Computed values

Task: estimate the r2SCAN+rVV10 result for adsorbed PH$_3$ on bare amorphous HfO$_2$ (coverage 0.84 per nm², intact) (remark: one small patch, and a learned potential made the glass).
Answer: shortest bond from adsorbate P to surface Hf 2.82 angstrom and largest-magnitude change in P-H bond length on adsorption (signed) -0.015 angstrom